Computed values

Compound	Space group	Case	Functional	Result
ordered Hg$_{0.5}$Zn$_{0.5}$Se$_{0.125}$S$_{0.125}$Te$_{0.75}$	P1	+3.6% (001) biaxial strain, out-of-plane dimension fixed	DFT-r2SCAN	nearest-neighbor distance averaged over all atoms 2.644 angstrom; shortest Se–X distance (X in the first shell) 2.530 angstrom; d$_{max}$ from Se to its first coordination shell 2.772 angstrom
Pt$_3$Pd$_2$Cu	P$\bar{3}$m1	at a pressure of 6 GPa	DFT-PBEsol	computed band gap 0.00 eV